Relaxed structures from a DFT study of an ordered monolayer of the sulfonic acid C18H38O3S (R-SO3H → RSO3* + ½ H2, R = octadecyl) on bare Au(111)

They can include metastable forms, forms that only their symmetry keeps from distorting, and reference structures, such as a clean host or a free molecule. Many lattices were held, and may come from another functional. Learned potentials proposed many of the starting structures, and made any amorphous part.

A slab (12 Au, 18 C, 37 H, 3 O and 1 S atoms), relaxed in rev-vdW-DF2 with the first 6 atoms held:
71
Lattice="0 5.0219 0 -4.3491 -2.5109 0 0 0 54" pbc="T T F"
Au -1.45 -0.837 1
Au -2.899 1.674 1
Au 0 1.674 1
Au -2.899 -1.674 3.367
Au -1.45 0.837 3.367
Au 0 3.348 3.367
Au -4.347 2.504 5.749
Au -2.896 0.004 5.76
Au -1.455 2.515 5.761
Au -4.348 -0.823 8.074
Au -1.465 4.172 8.122
Au -2.889 1.664 8.155
O -0.059 1.493 10.329
O -1.291 -0.656 10.456
O -3.177 1.885 10.697
S -0.092 0.109 10.881
H -3.495 -0.317 12.548
C -0.341 0.407 12.629
H -1.343 0.865 12.662
H -0.381 4.44 13.115
C -3.63 -1.181 13.223
H -2.656 3.318 13.259
C -4.04 -0.706 14.62
H -2.872 1.116 14.577
H -0.681 2.301 14.555
H -4.187 -1.577 15.288
C -3.041 0.258 15.257
H -2.058 -0.243 15.361
H -0.134 3.784 16.51
C -3.498 0.776 16.621
H -2.326 2.596 16.587
H -3.673 -0.081 17.301
C -2.516 1.747 17.273
H -1.537 1.245 17.406
H -3.979 -2.238 18.484
H -1.82 -0.926 18.59
C -3 2.282 18.62
H -3.194 1.433 19.305
C -2.023 3.253 19.28
H -1.048 2.748 19.428
H -3.494 -0.714 20.466
C -2.52 -1.221 20.617
H -1.332 0.587 20.591
C -1.543 -0.253 21.28
H -2.727 2.958 21.305
H -0.572 4.259 21.436
H -3.019 0.803 22.459
C -2.046 0.297 22.614
H -0.858 2.108 22.593
H -2.254 -0.545 23.303
C -1.072 1.266 23.28
H -0.101 0.756 23.439
H -2.551 2.319 24.457
C -1.579 1.811 24.614
H -0.398 3.626 24.61
H -1.791 0.966 25.297
C -0.608 2.776 25.289
H -3.984 -0.243 25.442
H -2.089 -1.205 26.473
C -1.118 3.306 26.628
H -4.292 -2.408 26.653
H -1.333 2.454 27.3
C -0.149 4.263 27.318
H -3.523 1.246 27.462
H -1.626 0.264 28.516
H -3.805 -0.942 28.745
C -0.659 -0.251 28.666
H -0.877 3.907 29.32
C -4.029 -1.824 29.368
H -3.073 2.69 29.573
H -0.082 1.046 30.328

A slab (12 Au, 18 C, 37 H, 3 O and 1 S atoms), relaxed in rev-vdW-DF2 with the first 6 atoms held:
71
Lattice="0 5.0219 0 -4.3491 -2.5109 0 0 0 54" pbc="T T F"
Au -1.45 -0.837 1
Au -2.899 1.674 1
Au 0 1.674 1
Au -2.899 -1.674 3.367
Au -1.45 0.837 3.367
Au 0 3.348 3.367
Au -4.348 2.504 5.75
Au -2.896 0.002 5.761
Au -1.454 2.515 5.761
Au -4.344 -0.824 8.074
Au -1.461 4.172 8.125
Au -2.887 1.665 8.158
O -0.066 1.502 10.317
O -1.303 -0.645 10.458
O -3.195 1.9 10.748
S -0.111 0.126 10.893
H -3.548 -0.262 12.538
C -0.399 0.466 12.628
H -1.399 0.931 12.627
H -0.456 4.511 13.136
C -3.693 -1.117 13.222
H -2.722 3.379 13.276
H -0.751 2.39 14.526
C -4.117 -0.626 14.609
H -2.94 1.189 14.566
C -3.117 0.336 15.249
H -4.281 -1.489 15.284
H -2.137 -0.168 15.361
H -0.208 3.88 16.49
C -3.578 0.864 16.608
H -2.394 2.675 16.568
H -3.763 0.013 17.292
C -2.588 1.83 17.257
H -1.612 1.322 17.39
H -4.038 -2.136 18.468
H -1.868 -0.846 18.568
C -3.065 2.373 18.604
H -3.267 1.529 19.291
C -2.076 3.336 19.259
H -1.106 2.822 19.406
H -3.535 -0.618 20.449
C -2.564 -1.132 20.598
H -1.367 0.671 20.564
C -1.58 -0.167 21.256
H -2.774 3.051 21.289
H -0.61 4.34 21.409
H -3.043 0.904 22.437
C -2.074 0.388 22.591
H -0.879 2.193 22.565
H -2.289 -0.45 23.281
C -1.092 1.352 23.254
H -0.121 0.838 23.407
H -2.559 2.415 24.437
C -1.589 1.901 24.59
H -0.397 3.71 24.579
H -1.803 1.059 25.276
C -0.609 2.863 25.261
H -3.988 -0.161 25.412
H -2.082 -1.11 26.449
H -4.276 -2.323 26.624
C -1.113 3.397 26.601
H -1.329 2.546 27.274
C -0.137 4.35 27.29
H -3.515 1.327 27.433
H -1.609 0.358 28.491
C -0.642 -0.16 28.639
H -3.784 -0.854 28.703
C -4.007 -1.731 29.332
H -0.86 4 29.296
H -3.05 2.782 29.536
H -0.054 1.146 30.293

A slab (12 Au, 18 C, 37 H, 3 O and 1 S atoms), relaxed in rev-vdW-DF2 with the first 6 atoms held:
71
Lattice="0 5.0219 0 -4.3491 -2.5109 0 0 0 54" pbc="T T F"
Au -1.45 -0.837 1
Au -2.899 1.674 1
Au 0 1.674 1
Au -2.899 -1.674 3.367
Au -1.45 0.837 3.367
Au 0 3.348 3.367
Au -1.46 2.517 5.75
Au -2.903 0.004 5.76
Au -0.006 -0.001 5.759
Au -4.345 -0.837 8.085
Au -1.462 -0.815 8.15
Au -2.928 1.673 8.12
O -0.207 1.73 10.356
O -2.684 1.742 10.463
O -1.427 3.867 10.648
S -1.426 2.409 10.876
H -3.516 -0.242 12.583
C -1.312 2.119 12.641
H -1.414 1.024 12.726
H -2.197 2.597 13.093
C -4.343 0.098 13.234
H -4.317 1.203 13.219
H -4.226 -1.541 14.638
H -1.994 -0.338 14.63
C -4.155 -0.435 14.657
C -2.826 -0.036 15.296
H -0.64 2.417 15.303
H -2.767 1.068 15.372
H -2.689 3.262 16.594
H -0.455 4.45 16.643
C -2.617 -0.657 16.677
H -3.445 -0.354 17.348
C -1.282 -0.289 17.323
H -1.216 0.812 17.433
H -1.122 2.97 18.567
H -3.252 1.664 18.658
C -1.065 4.07 18.684
C -4.084 1.926 19.34
H -1.897 -0.68 19.362
H -4.029 -1.997 19.47
H -3.923 0.146 20.561
C -3.865 1.245 20.691
H -1.703 1.355 20.667
C -2.537 1.609 21.351
H -0.348 4.019 21.374
H -2.486 2.707 21.49
H -2.371 -0.18 22.559
C -2.319 0.918 22.698
H -0.156 1.024 22.685
H -3.153 1.173 23.379
C -0.993 1.28 23.364
H -0.941 2.378 23.504
H -0.831 4.51 24.569
C -0.785 0.586 24.711
H -2.972 3.203 24.725
C -3.816 -1.559 25.392
H -1.628 0.835 25.385
H -3.765 -0.46 25.526
H -3.669 1.678 26.609
C -3.627 2.777 26.746
H -1.465 2.882 26.79
H -0.131 0.518 27.406
C -2.32 3.147 27.443
H -2.27 -0.775 27.569
H -2.188 1.376 28.677
C -2.147 2.475 28.806
H -4.317 0.086 28.891
H -3.005 2.736 29.451
C -0.845 2.862 29.505
H -0.803 3.95 29.684
H -0.74 2.356 30.477

A slab (28 Au, 36 C, 74 H, 6 O and 2 S atoms), relaxed in rev-vdW-DF2 with the first 14 atoms held:
146
Lattice="-2.8994 10.0437 0 -4.3491 -2.5109 0 0 0 54" pbc="T T F"
Au -4.349 -0.837 1
Au -1.45 -0.837 1
Au -2.899 1.674 1
Au -4.349 4.185 1
Au -1.45 4.185 1
Au -5.799 6.696 1
Au -2.899 6.696 1
Au -2.899 -1.674 3.367
Au -4.349 0.837 3.367
Au -1.45 0.837 3.367
Au -5.799 3.348 3.367
Au -2.899 3.348 3.367
Au -4.349 5.859 3.367
Au -2.899 8.37 3.367
Au -4.335 -2.492 5.748
Au -2.899 0.026 5.745
Au -1.474 2.529 5.744
Au -4.354 2.538 5.754
Au -5.791 5.037 5.763
Au -2.916 5.066 5.766
Au -4.338 7.571 5.787
Au -4.377 -0.767 8.098
Au -1.485 -0.8 8.127
Au -2.934 1.74 8.147
Au -1.461 4.202 8.147
Au -5.812 6.745 8.088
Au -2.885 6.667 8.145
Au -4.336 4.186 8.195
O -1.025 0.092 10.237
O -5.678 6.535 10.311
O -3.214 1.237 10.415
O -2.729 6.989 10.387
O -4.673 4.372 10.946
S -5.887 5.195 10.946
H -0.983 2.801 10.991
S -2.025 0.716 11.169
C -1.179 2.126 11.842
H -4.552 -0.769 12.18
O -2.397 -0.174 12.259
H -3.095 8.504 12.445
H -2.883 3.245 12.578
C -6.426 5.6 12.611
H -5.277 7.424 12.604
H -5.181 2.17 12.77
C -1.936 2.826 12.963
H -2.151 7.147 13.141
C -5.549 6.63 13.318
C -5.41 1.423 13.555
H -2.192 2.091 13.748
H -4.61 6.162 13.666
H -4.436 0.991 13.856
H -4.35 -2.344 14.105
H -2.258 -0.962 14.441
H -2.662 5.082 14.457
C -6.308 7.263 14.492
H -4.86 3.914 14.61
C -1.7 4.622 14.758
H -6.613 6.485 15.219
C -5.504 8.356 15.196
C -5.146 3.173 15.382
H -1.959 3.865 15.525
H -4.592 7.917 15.649
H -4.197 2.702 15.704
H -4.338 -0.558 15.833
H -2.35 0.934 16.088
H -2.406 6.84 16.249
C -3.398 -0.947 16.273
H -4.642 5.715 16.354
C -5.785 3.894 16.566
C -2.612 0.211 16.887
H -3.706 -1.65 17.071
C -4.908 4.997 17.153
H -1.644 -0.167 17.273
H -1.685 5.669 17.357
H -3.95 4.563 17.498
H -4.318 1.319 17.635
H -2.307 2.824 17.797
C -3.348 0.939 18.011
H -6.547 6.155 17.961
H -4.478 7.594 18.062
C -5.575 5.747 18.304
C -2.539 2.094 18.599
H -3.598 0.219 18.814
H -1.557 1.714 18.945
C -4.723 6.88 18.871
H -5.823 5.032 19.115
H -3.753 6.475 19.218
H -4.214 3.2 19.414
H -2.178 4.688 19.516
H -6.379 8.02 19.673
H -1.434 -0.551 19.767
C -3.233 2.815 19.754
C -5.401 7.628 20.017
C -2.406 3.965 20.325
H -3.458 2.089 20.559
C -4.563 8.775 20.578
H -1.423 3.579 20.663
H -5.637 6.915 20.832
H -3.585 8.384 20.918
H -4.067 5.086 21.143
H -2.026 6.567 21.23
H -3.327 -0.146 21.389
H -1.287 1.338 21.492
C -3.087 4.698 21.48
C -2.346 -0.533 21.729
C -2.253 5.847 22.042
C -1.517 0.615 22.299
H -3.313 3.978 22.29
H -5.619 2.948 22.378
H -2.577 -1.254 22.539
H -0.539 0.228 22.643
H -3.904 6.985 22.854
H -6.198 5.933 22.971
H -3.191 1.724 23.107
H -1.165 3.223 23.225
C -2.931 6.583 23.196
C -2.209 1.342 23.45
C -6.439 5.208 23.775
C -1.39 2.494 24.028
H -3.172 5.861 23.999
H -5.464 4.809 24.118
H -2.438 0.616 24.255
H -4.757 -0.399 24.369
H -3.747 8.85 24.58
H -6.041 7.8 24.721
H -3.074 3.58 24.844
H -5.418 2.59 24.945
C -2.776 8.449 24.928
C -2.086 3.211 25.184
C -6.294 7.075 25.52
H -3.019 7.723 25.727
C -1.28 4.378 25.754
H -5.326 6.676 25.88
H -2.3 2.485 25.993
H -4.645 1.498 26.094
H -0.728 0.647 26.3
H -3.043 -0.343 26.441
H -2.986 5.448 26.595
C -4.101 -2.237 26.661
C -1.991 5.084 26.907
C -3.286 -1.077 27.228
H -5.765 3.439 27.272
H -2.883 9.597 27.466
H -5.231 8.613 27.65
H -2.143 4.397 27.757
H -3.831 -0.545 28.024

A slab (28 Au, 36 C, 74 H, 6 O and 2 S atoms), relaxed in rev-vdW-DF2 with the first 14 atoms held:
146
Lattice="-2.8994 10.0437 0 -4.3491 -2.5109 0 0 0 54" pbc="T T F"
Au -4.349 -0.837 1
Au -1.45 -0.837 1
Au -2.899 1.674 1
Au -4.349 4.185 1
Au -1.45 4.185 1
Au -5.799 6.696 1
Au -2.899 6.696 1
Au -2.899 -1.674 3.367
Au -4.349 0.837 3.367
Au -1.45 0.837 3.367
Au -5.799 3.348 3.367
Au -2.899 3.348 3.367
Au -4.349 5.859 3.367
Au -2.899 8.37 3.367
Au -5.79 5.043 5.725
Au -2.893 5.029 5.728
Au -4.341 -2.496 5.757
Au -2.877 0.024 5.79
Au -4.336 2.511 5.752
Au -1.454 2.526 5.786
Au -4.358 7.58 5.76
Au -4.327 -0.818 8.144
Au -4.334 4.226 8.103
Au -1.469 4.161 8.118
Au -5.765 6.717 8.104
Au -2.877 6.712 8.076
Au -1.425 -0.818 8.2
Au -2.893 1.679 8.193
O -5.456 2.691 10.139
O -5.723 6.589 10.315
O -0.919 -0.468 10.436
O -3.24 1.629 10.493
S -4.441 2.215 11.17
S -6.932 6.735 11.221
H -3.354 7.032 11.157
H -0.997 2.567 11.336
C -2.793 7.607 11.916
C -5.276 0.902 12.042
H -6.123 4.683 11.987
O -4.132 3.292 12.092
H -1.946 3.805 12.196
O -6.682 7.686 12.282
H -4.28 5.61 12.949
H -3.654 0.013 13.166
H -4.488 8.089 13.185
C -3.504 7.598 13.266
C -4.628 0.491 13.358
H -1.485 1.212 13.368
H -2.695 5.639 13.71
C -3.682 6.144 13.707
H -4.452 1.382 13.987
H -2.903 8.161 14.002
C -1.217 2.021 14.071
H -2.161 2.542 14.323
H -5.172 4.024 14.633
H -4.031 -1.638 15.061
C -4.33 5.964 15.079
H -5.306 6.488 15.101
H -1.887 -0.345 15.272
C -0.616 1.402 15.33
H -3.555 3.962 15.324
C -4.529 4.483 15.408
H -3.705 6.443 15.858
H -4.678 -0.314 16.044
C -1.578 0.425 16.006
H -2.506 0.961 16.288
H -1.654 4.811 16.275
C -5.121 4.209 16.788
H -4.367 2.186 16.934
H -6.087 4.742 16.89
H -2.969 9.246 16.956
C -5.332 2.719 17.052
C -0.996 -0.262 17.24
H -5.169 8.036 17.158
H -4.457 4.631 17.568
H -2.44 3.019 17.921
C -4.864 8.801 17.898
H -0.685 0.503 17.978
H -2.894 -0.709 18.179
C -1.561 4.931 18.433
H -5.159 0.395 18.595
H -2.524 5.465 18.551
C -1.775 3.442 18.7
H -3.33 7.617 18.863
H -5.457 6.297 18.996
C -4.286 8.109 19.132
H -5.237 2.836 19.209
H -3.242 1.246 19.585
C -5.228 7.076 19.748
H -4.023 8.87 19.892
H -6.197 7.558 19.986
C -2.366 3.16 20.08
H -3.332 3.694 20.18
H -1.614 1.14 20.26
C -2.579 1.675 20.361
H -5.735 4.542 20.826
H -3.677 5.977 20.788
H -1.703 3.59 20.858
C -4.67 6.415 21.008
H -4.063 -0.506 21.235
C -5.586 5.337 21.583
C -3.17 1.397 21.742
H -4.13 1.938 21.845
H -6.589 5.768 21.766
H -4.486 7.191 21.778
H -2.434 -0.631 21.903
C -3.394 -0.089 22.013
H -2.502 1.817 22.52
H -4.055 4.287 22.698
H -1.766 5.342 22.704
H -0.504 0.222 22.869
C -5.061 4.714 22.876
C -3.981 -0.38 23.394
H -4.945 0.156 23.502
C -5.979 3.638 23.451
H -6.126 7.644 23.547
H -4.916 5.511 23.633
H -2.637 6.576 23.614
C -4.193 -1.87 23.654
H -3.315 0.039 24.173
H -4.153 8.451 24.499
H -4.48 2.559 24.575
H -2.318 3.756 24.629
C -5.462 3.037 24.757
C -0.434 0.334 25.029
H -1.412 0.843 25.13
H -2.528 8.382 25.187
C -3.509 8.882 25.289
C -2.066 4.53 25.38
H -5.271 3.85 25.485
H -3.023 5.028 25.628
H -4.134 -1.744 25.814
H -4.909 0.823 26.368
H -2.763 2.101 26.498
C -1.504 3.85 26.628
C -4.098 8.571 26.664
H -2.171 -0.971 26.804
H -4.255 7.488 26.803
C -2.465 2.845 27.26
H -5.582 2.107 27.378
H -3.43 8.92 27.469
H -3.397 3.365 27.551
H -0.951 1.587 28.196
C -1.871 2.128 28.471
H -2.575 1.394 28.895
H -1.611 2.844 29.267

A slab (28 Au, 36 C, 74 H, 6 O and 2 S atoms), relaxed in rev-vdW-DF2 with the first 14 atoms held:
146
Lattice="-2.8994 10.0437 0 -4.3491 -2.5109 0 0 0 54" pbc="T T F"
Au -4.349 -0.837 1
Au -1.45 -0.837 1
Au -2.899 1.674 1
Au -4.349 4.185 1
Au -1.45 4.185 1
Au -5.799 6.696 1
Au -2.899 6.696 1
Au -2.899 -1.674 3.367
Au -4.349 0.837 3.367
Au -1.45 0.837 3.367
Au -5.799 3.348 3.367
Au -2.899 3.348 3.367
Au -4.349 5.859 3.367
Au -2.899 8.37 3.367
Au -2.88 5.05 5.736
Au -5.79 5.064 5.715
Au -4.343 -2.466 5.751
Au -2.875 0.053 5.786
Au -4.345 2.527 5.764
Au -1.463 2.556 5.792
Au -4.356 7.594 5.754
Au -4.342 -0.737 8.132
Au -4.343 4.293 8.1
Au -5.761 6.812 8.089
Au -2.874 6.773 8.08
Au -1.434 -0.727 8.168
Au -2.901 1.785 8.191
Au -1.463 4.293 8.166
O -5.873 6.181 10.229
O -3.236 1.659 10.434
O -1.356 4.538 10.403
O -3.945 9.29 10.419
H -3.518 6.727 11.131
S -2.695 8.921 11.168
S -4.475 1.864 11.265
H -0.753 2.121 11.406
C -2.968 7.31 11.892
H -6.318 4.351 12.021
C -4.673 0.31 12.144
O -4.35 2.956 12.211
O -6.729 7.369 12.202
H -3.647 -0.022 12.371
H -4.579 5.43 12.92
H -4.683 7.947 13.047
H -2.186 3.326 13.132
C -3.74 7.4 13.202
H -1.815 0.861 13.31
C -1.192 2.928 13.395
C -4.041 5.991 13.704
H -3.092 5.44 13.854
H -3.145 7.96 13.943
C -1.338 1.544 14.038
H -5.074 1.123 14.106
H -0.336 1.114 14.217
H -5.674 3.996 14.647
H -5.802 6.513 14.845
C -4.851 5.965 14.996
H -2.811 -0.517 15.152
H -3.132 1.963 15.188
C -2.127 1.525 15.346
C -5.134 4.535 15.448
H -4.173 3.996 15.561
H -4.31 6.509 15.793
C -2.265 0.101 15.891
H -1.257 -0.355 15.97
H -1.625 2.167 16.096
H -2.411 4.995 16.359
H -2.526 7.49 16.659
C -5.915 4.434 16.754
H -3.735 -2.001 16.97
C -2.965 0.001 17.246
H -3.96 0.486 17.185
H -5.216 2.443 17.21
C -1.832 5.498 17.157
H -5.358 4.948 17.561
C -3.137 -1.444 17.718
H -5.046 8.101 17.739
H -2.393 0.575 18.002
H -3.43 3.412 18.078
H -3.522 5.899 18.448
C -2.56 5.35 18.489
H -3.194 9.016 18.768
H -1.855 3.343 18.872
C -2.818 3.893 18.865
C -3.795 -1.574 19.091
H -0.422 1.463 19.083
H -1.97 5.839 19.287
H -5.939 6.483 19.504
C -6.91 7.017 19.519
H -3.178 -1.052 19.848
H -4.396 1.797 19.813
C -3.501 3.726 20.22
H -4.46 4.283 20.22
H -2.801 1.709 20.563
C -3.759 2.267 20.587
H -4.088 7.44 20.555
H -1.258 -0.113 20.924
C -3.195 9.381 20.902
H -2.88 4.2 21.005
H -2.474 7.373 21.268
C -3.434 7.926 21.305
H -0.975 2.682 21.572
H -6.9 7.363 21.657
C -4.407 2.094 21.959
H -5.362 2.656 21.987
H -3.71 0.072 22.282
C -4.664 0.635 22.33
H -4.968 5.842 22.34
H -3.763 2.562 22.729
C -4.05 7.77 22.695
H -5.005 8.33 22.739
H -3.344 5.751 23.026
C -4.298 6.313 23.085
H -1.857 1.055 23.356
H -3.389 8.245 23.446
C -0.929 2.977 23.718
H -1.883 3.54 23.768
H -4.575 -1.555 24.023
C -1.178 1.519 24.098
H -5.814 4.218 24.11
H -4.614 0.935 24.47
C -4.893 6.142 24.483
H -5.848 6.701 24.548
H -4.18 4.121 24.77
C -5.134 4.679 24.853
H -2.68 -0.581 25.137
H -4.22 6.606 25.23
C -1.757 1.34 25.501
H -2.712 1.898 25.579
H -3.937 9.366 25.774
C -1.992 -0.125 25.872
H -2.25 5.061 25.871
H -1.076 1.801 26.242
C -5.707 4.481 26.256
H -2.32 7.535 26.343
H -4.959 2.472 26.517
C -5.921 3.01 26.614
H -5.029 4.944 26.999
C -2.546 -0.309 27.284
H -3.502 0.228 27.407
H -2.727 -1.371 27.514
H -1.846 0.086 28.038
C -2.132 5.315 28.02
H -3.095 5.838 28.144
H -2.3 4.248 28.238
H -5.79 3.199 28.784

A slab (16 Au, 18 C, 37 H, 3 O and 1 S atoms), relaxed in rev-vdW-DF2 with the first 8 atoms held:
75
Lattice="-2.8994 5.0219 0 -4.3491 -2.5109 0 0 0 54" pbc="T T F"
Au -4.349 -0.837 1
Au -1.45 -0.837 1
Au -5.799 1.674 1
Au -2.899 1.674 1
Au -2.899 -1.674 3.367
Au -4.349 0.837 3.367
Au -1.45 0.837 3.367
Au -2.899 3.348 3.367
Au -5.804 0.017 5.732
Au -2.885 0.015 5.738
Au -4.37 2.524 5.781
Au -2.898 5.021 5.755
Au -4.332 -0.785 8.09
Au -1.448 -0.775 8.132
Au -5.757 1.72 8.149
Au -2.877 1.709 8.118
O -6.181 1.058 10.312
O -1.261 -0.559 10.372
H -3.636 -1.295 11.161
S -2.968 4.035 11.191
C -3.832 -2.007 11.983
O -3.312 3.04 12.186
H -5.758 2.742 12.425
H -1.445 1.25 12.538
H -4.128 0.596 12.752
C -4.811 -1.441 13.007
C -4.264 -0.129 13.577
H -0.611 0.333 13.818
H -3.254 -0.303 13.999
H -6.171 0.656 14.23
H -4.418 2.497 14.361
C -5.163 0.487 14.651
C -4.598 1.799 15.2
H -5.294 -0.236 15.481
H -3.601 1.61 15.645
H -6.492 2.668 15.799
H -1.836 -0.546 15.911
C -5.493 2.476 16.237
C -4.907 3.787 16.762
H -5.665 1.785 17.087
H -3.907 3.593 17.197
H -3.884 -0.336 17.367
H -2.108 1.455 17.484
C -2.886 -0.54 17.802
C -2.288 0.764 18.331
H -3.063 -1.231 18.65
H -1.292 0.56 18.771
H -4.166 1.662 18.93
H -2.388 3.452 19.051
C -3.17 1.46 19.369
C -2.574 2.764 19.899
H -3.349 0.768 20.217
H -1.581 2.559 20.344
H -4.452 3.668 20.485
H -4.133 -2.075 20.613
C -3.459 3.464 20.931
C -2.863 4.767 21.461
H -3.645 2.774 21.779
H -6.216 2.054 21.9
H -1.84 0.648 22.056
H -4.42 -0.075 22.174
C -0.846 0.443 22.497
C -4.595 -0.764 23.024
H -1.03 -0.247 23.346
H -3.597 -0.965 23.459
H -2.118 2.651 23.628
H -4.699 1.926 23.725
C -5.47 -0.063 24.063
C -4.869 1.244 24.58
H -1.297 1.763 24.917
H -3.869 1.041 25.006
H -6.743 2.164 25.216
C -5.743 1.94 25.623
H -5.296 2.89 25.958
H -5.882 1.302 26.511

A slab (16 Au, 18 C, 37 H, 3 O and 1 S atoms), relaxed in rev-vdW-DF2 with the first 8 atoms held:
75
Lattice="5.7987 0 0 2.8994 5.0219 0 0 0 54" pbc="T T F"
Au 2.899 1.674 1
Au 5.799 1.674 1
Au 4.349 4.185 1
Au 7.248 4.185 1
Au 1.45 0.837 3.367
Au 4.349 0.837 3.367
Au 2.899 3.348 3.367
Au 5.799 3.348 3.367
Au 5.795 0.017 5.736
Au 4.338 2.542 5.729
Au 7.245 2.528 5.723
Au 2.899 0.007 5.761
Au 2.882 1.728 8.11
Au 5.777 1.734 8.092
Au 4.333 4.241 8.135
Au 7.222 4.258 8.121
O 7.533 3.679 10.294
O 4.164 4.245 10.4
H 5.436 1.329 11.079
S 2.9 4.031 11.189
C 5.39 0.599 11.909
H 4.338 0.514 12.229
O 3.066 3.044 12.233
H 1.566 1.011 12.702
H 6.019 3.111 12.792
C 6.32 0.989 13.057
C 5.936 2.366 13.607
H 0.456 0.225 13.852
H 4.869 2.362 13.897
H 6.492 4.924 14.433
H 2.057 2.79 14.508
C 6.789 2.809 14.794
C 6.414 4.211 15.279
H 6.673 2.087 15.626
H 5.346 4.223 15.578
H 4.01 1.799 16.089
H 8.335 4.731 16.13
C 7.271 4.714 16.44
C 3.963 1.082 16.932
H 2.9 1.058 17.247
H 7.214 3.994 17.279
H 5.881 1.64 17.768
H 4.407 3.698 17.753
C 4.82 1.599 18.087
C 4.392 2.977 18.593
H 4.787 0.873 18.923
H 3.337 2.93 18.931
H 1.893 0.576 19.421
H 6.315 3.574 19.386
C 5.264 3.507 19.731
C 4.818 4.872 20.257
H 5.268 2.776 20.563
H 3.775 4.798 20.625
H 3.851 0.485 20.999
H 2.297 2.48 21.086
C 2.811 0.396 21.373
C 2.352 1.749 21.916
H 5.751 4.684 22.201
H 1.317 1.654 22.302
H 4.284 2.422 22.623
H 2.678 4.372 22.766
C 3.255 2.302 23.019
C 2.775 3.637 23.589
H 3.333 1.559 23.836
H 7.553 3.511 24.003
H 4.713 4.33 24.263
H 6.019 1.255 24.384
C 3.69 4.212 24.671
C 0.309 0.535 25.218
H 3.777 3.487 25.504
H 5.086 0.415 25.625
H 2.248 1.26 25.91
C 1.226 1.111 26.297
H 6.661 2.084 26.662
H 1.296 0.431 27.162

A slab (16 Au, 18 C, 37 H, 3 O and 1 S atoms), relaxed in rev-vdW-DF2 with the first 8 atoms held:
75
Lattice="-2.8994 5.0219 0 -4.3491 -2.5109 0 0 0 54" pbc="T T F"
Au -4.349 -0.837 1
Au -1.45 -0.837 1
Au -5.799 1.674 1
Au -2.899 1.674 1
Au -2.899 -1.674 3.367
Au -4.349 0.837 3.367
Au -1.45 0.837 3.367
Au -2.899 3.348 3.367
Au -5.791 0.006 5.739
Au -2.884 0.015 5.758
Au -4.342 2.507 5.752
Au -2.902 5.008 5.755
Au -4.315 -0.848 8.105
Au -2.873 1.633 8.142
Au -5.755 1.669 8.11
Au -4.301 4.203 8.13
O -2.344 2.572 10.261
O -4.631 3.54 10.31
S -3.467 3.056 11.147
H -6.909 2.703 11.158
C -2.823 4.508 11.966
O -3.887 2.073 12.125
H -1.876 0.302 12.448
H -6.231 1.676 12.442
H -4.515 -0.405 12.734
C -0.919 0.087 12.954
C -4.696 -1.132 13.548
H -1.126 -0.644 13.757
H -3.705 -1.342 13.997
H -2.251 2.207 14.162
H -4.815 1.498 14.348
C -1.256 2.011 14.604
C -5.022 0.793 15.175
H -1.426 1.286 15.425
H -4.037 0.579 15.634
H -2.564 4.19 15.76
H -5.141 3.468 15.897
C -5.92 1.474 16.208
C -5.324 2.776 16.744
H -6.108 0.781 17.052
H -4.328 2.57 17.182
H -4.296 -1.337 17.349
H -2.51 0.442 17.465
C -3.3 -1.547 17.784
C -2.691 -0.249 18.312
H -6.38 2.784 18.631
H -1.694 -0.46 18.746
H -4.559 0.661 18.923
H -2.776 2.442 19.033
C -3.561 0.452 19.356
C -2.952 1.751 19.882
H -3.739 -0.239 20.204
H -1.953 1.542 20.312
H -4.818 2.661 20.499
H -3.034 4.44 20.608
C -3.819 2.45 20.928
C -3.207 3.747 21.456
H -3.996 1.758 21.775
H -2.206 3.535 21.879
H -2.168 -0.362 22.083
H -4.731 -1.098 22.175
C -1.167 -0.574 22.508
C -0.551 0.725 23.027
H -3.898 -1.996 23.448
H -4.242 3.758 23.357
H -4.985 0.905 23.723
H -2.411 1.633 23.658
C -1.407 1.43 24.079
C -5.147 0.227 24.583
H -1.571 0.748 24.936
H -4.144 0.025 25.002
H -2.667 3.66 25.23
C -6.012 0.928 25.63
H -5.565 1.881 25.956
H -1.795 2.806 26.522
